DFT results

FeCoPtNi (space group Pmmm) was studied in PET-OMat-S (machine-learned potential), where its bulk modulus equals 179 GPa.

Ti2PdPtGeSi (space group P-4m2) (2 + 2 superlattice) was studied in PET-MAD-S 1.6+D3(BJ) (machine-learned potential), where its bulk modulus equals 159 GPa.

Within GGA-PBE, TiWSeS (space group P3m1) is found to have a bulk modulus of 157 GPa.

AlMnIn2O6 (space group P-6m2, #187) ((1+1) SL) was studied in MACE-MPA-0 (machine-learned potential), where its bulk modulus equals 170 GPa.

Within Stillinger-Weber (force field), Zn2HgCdS4 (space group P3m1, #156) ((1+1) SL) is found to have a bulk modulus of 83 GPa.

Within PET-OMat-S (machine-learned potential), SnAg4Li2Ge (space group P4/nmm, #129) ((2+2) SL) is found to have a bulk modulus of 62 GPa.

Within GGA-PBEsol, WTeO6 (space group R32, #155) ((2+2) SL) is found to have a bulk modulus of 76 GPa.

Hg2SeS (space group P3m1, #156) was studied in Stillinger-Weber (force field), where its bulk modulus equals 59 GPa.

Pd2SiGe (space group P21/c, #14) ((2+2) SL) was studied in PET-OMAD-S (machine-learned potential), where its bulk modulus equals 146 GPa.

NiPd (space group P-6m2) (1 + 1 superlattice) was studied in PET-OMat-S (machine-learned potential), where its bulk modulus equals 179 GPa.

Within r²SCAN, CsCl-type AgLi is found to have a bulk modulus of 46 GPa.

Within PET-OMat-S (machine-learned potential), Ni2SeS (space group P-6m2, #187) ((1+1) SL) is found to have a bulk modulus of 119 GPa.

Within PET-MAD-S 1.6 (machine-learned potential), Al2Ga2SbAs3 (space group P3m1) (2 + 2 superlattice) is found to have a bulk modulus of 63 GPa.

Within SevenNet-0 (machine-learned potential), AuAgCs2O2 (space group C2/m, #12) ((1+1) SL) is found to have a bulk modulus of 16 GPa.

AgNaCl2 (space group P4/mmm, #123) ((1+1) SL) was studied in PET-MAD-S 1.6+D3(BJ) (machine-learned potential), where its bulk modulus equals 41 GPa.

BaPbHfSnO6 (space group P4/mmm) (2 + 2 superlattice) was studied in SevenNet-0 (machine-learned potential), where its bulk modulus equals 153 GPa.

GaInPAs (space group Pmm2, #25) ((3+3) SL) was studied in GFN1-xTB (tight binding), where its bulk modulus equals 65 GPa.

WMoO6 (space group P21/m, #11) ((2+2) SL) was studied in SevenNet-0 (machine-learned potential), where its bulk modulus equals 156 GPa.

NiCoFeMn (space group Pmmn, #59) ((1+1) SL) was studied in PET-OMat-S (machine-learned potential), where its bulk modulus equals 153 GPa.

Sn5PbLaCa (space group Pmm2, #25) ((1+1) SL) was studied in PET-OMat-S (machine-learned potential), where its bulk modulus equals 47 GPa.

Co4Mn2TiSb (space group P4/mmm) (1 + 1 superlattice) was studied in PET-OMat-S (machine-learned potential), where its bulk modulus equals 152 GPa.

Within SevenNet-l3i5 (machine-learned potential), ScInGa2O6 (space group R3) (1 + 1 superlattice) is found to have a bulk modulus of 160 GPa.

Within MACE-MPA-0 (machine-learned potential), AlInPSb (space group P3m1, #156) is found to have a bulk modulus of 58 GPa.

Sn4CuAgNiCo (space group P2/m, #10) ((1+1) SL) was studied in PET-OMat-S (machine-learned potential), where its bulk modulus equals 85 GPa.

NbW2CrAsP (space group Pm) (2 + 2 superlattice) was studied in PET-OMat-S (machine-learned potential), where its bulk modulus equals 172 GPa.

Al2B2N2AsP (space group P3m1, #156) ((1+1) SL) was studied in GGA-PBE, where its bulk modulus equals 154 GPa.

Ag4ThLa (space group P6/mmm, #191) ((2+2) SL) was studied in PET-OMat-S (machine-learned potential), where its bulk modulus equals 64 GPa.

Within EAM (force field), Ni2Pd2Pt2CoFe (space group Pmmm, #47) ((1+1) SL) is found to have a bulk modulus of 202 GPa.

Ga2In2SSe3 (space group P3m1, #156) was studied in PET-OMat-S+D3(BJ) (machine-learned potential), where its bulk modulus equals 29 GPa.

SnZrSrBaO6 (space group Pmm2, #25) ((2+2) SL) was studied in rigid-ion Morse (force field), where its bulk modulus equals 167 GPa.

LaThZn4 (space group Pmmm) (1 + 1 superlattice) was studied in MACE-MPA-0 (machine-learned potential), where its bulk modulus equals 52 GPa.

Within GGA-PBEsol, Mg3AsP (space group Cmme, #67) ((1+1) SL) is found to have a bulk modulus of 55 GPa.